a-InGaZnO₄ at a low density of 5.24 g/cm³, 96 O atoms, defect-free, melt-quenched sample 7 / r2SCAN meta-GGA (remark: such values missed their lab check; a learned potential made the glass) / mean absolute ¹⁷O NQCC (C_Q) over all O nuclei: 4.20 MHz / site-averaged magnitude of the ¹⁷O NMR quadrupolar coupling C_Q (67 sites with 3 metal atoms in the first coordination shell): 4.88 MHz / site-averaged magnitude of the ¹⁷O NMR quadrupolar coupling C_Q (29 sites with 4 metal atoms in the first coordination shell): 2.62 MHz